{"compound": "NaMgAsO4", "space_group": "I-4", "system": "Mo-on-As substitution, 1-in-5 replacement", "method": "PBEsol", "net spin magnetisation per cell [μ_B]": 0.926}
{"compound": "PtBi2 intermetallic", "space_group": "P-3m1", "system": "neutral Pt-site vacancy, supercell of 27 atoms", "method": "r2SCAN", "density of electronic states g(E) within roughly 0.4 eV on either side of the Fermi level [states/eV per atom]": 0.554}
{"compound": "BaAlGeF", "space_group": "P4/nmm", "system": "(101) facet, film thickness 11.6 Å", "method": "HSE06", "calculated smallest valence-to-conduction band gap at the same k-point [eV]": 0.211}
{"compound": "Hf5VRu4 intermetallic", "space_group": "P4/mmm", "system": "(110) facet, film thickness 4.5 Å", "method": "HSE06", "remark": "not the ground state; doubtful", "calculated Eg [eV]": 0.00}